r2SCAN gives Y$_{3}$As$_{2}$Bi(10$\bar{1}$0) (P$\bar{3}$m1) (7.2 Å thick film) a calculated smallest direct gap of 0.445 eV.

HSE06 predicts that the (10-11) surface of Ta5Ni8 (R-3m) (12.2 Å film) has a density of states within about 0.2 eV of the Fermi level of 0.612 states/eV per atom.

r²SCAN+SOC predicts that GaIrSrO$_{6}$ (P312) has a density of states within about 0.4 eV of the Fermi level of 0.522 states/eV per atom.

r2SCAN gives HfBa$_{2}$Se$_{4}$ (P2$_{1}$/m) a calculated band gap of 2.54 eV.

BEEF-vdW predicts that the (001) surface of V3Cr2 (I4/mmm) (7.3 Å film) has a surface energy of 2.72 J/m2.

PBEsol predicts that NiPd$_{2}$VGe$_{2}$ (P$\bar{4}$m2) has a density of states within about 0.2 eV of the Fermi level of 0.850 states/eV per atom, a spin polarisation near the Fermi level of -21.27 % and a largest spin moment on one atom of 1.405 μB.

LDA predicts that a neutral Sb interstitial in Au$_{2}$NiSb$_{6}$ (P$\bar{3}$1m) (supercell size: 27 atoms) has a density of states within about 0.4 eV of the Fermi level of 0.500 states/eV per atom.

PET-MAD-S 1.6 (machine-learned potential) predicts that a Re-on-W substitution (6-fold site) in W$_{5}$Si$_{3}$ (C2/c) (on 1 of 20 sublattice sites) has a substitution energy of 0.00 eV.

PBEsol gives Al$_{3}$Co$_{3}$WTi$_{2}$ (Amm2) a volume of 13.5 Å³/atom.

r²SCAN+D3(BJ) gives As$_{4}$O$_{2}$Se$_{3}$S (Cm) a formation energy of -0.45 eV/atom.

r2SCAN predicts that a neutral Zn-on-Pd antisite (site 2 of 2) in ZrPd6Zn (P4/mmm) (32-atom cell) has a density of states within about 0.4 eV of the Fermi level of 0.441 states/eV per atom.

N12 predicts that AgMgBa(100) (I4/mmm) (9.4 Å thick film) has a work function of 2.49 eV.

PBEsol+DMFT gives a neutral Co-on-Gd antisite in AlCoGd$_{3}$S$_{7}$ (P6$_{3}$) (supercell size: 24 atoms) a largest lasting moment of a d shell in the paramagnet of 1.155 μB and a largest instantaneous moment of a d shell of 1.532 μB.

r²SCAN+SOC gives the (001) surface of Ti6Ru5Ir (Immm) (6.5 Å film) (remark: doubtful: it includes the strain energy of another functional's geometry) a surface energy of 2.77 J/m2.

PBEsol gives Mn$_{4}$CrNb$_{5}$ (P4/mmm) a net magnetic moment of 0.03 μB/atom.

r²SCAN+rVV10 gives GaZnCuSe$_{3}$(010) (Cm) (5.9 Å thick film) an ionization energy of 5.27 eV.